Simulation summary

* LiNpSb2 (P4/nmm): r2SCAN lattice-mismatch strain for the best symmetry-conserving match to a diamond(001) substrate 17.1 %, minimal coincident interface area with diamond(001) within 2% mismatch 165 Å², misfit strain for the best simple symmetry-preserving match to diamond(001) 17.1 %, in-plane strain ε at the optimal simple epitaxial match with diamond(001) 17.1 %
* dihafnium silicide (No. 140): r2SCAN lattice-mismatch strain for the best symmetry-conserving match to a diamond(001) substrate 23.2 %, minimal coincident interface area with diamond(001) within 2% mismatch 190 Å², misfit strain for the best simple symmetry-preserving match to diamond(001) 23.2 %, in-plane strain ε at the optimal simple epitaxial match with diamond(001) 8.6 %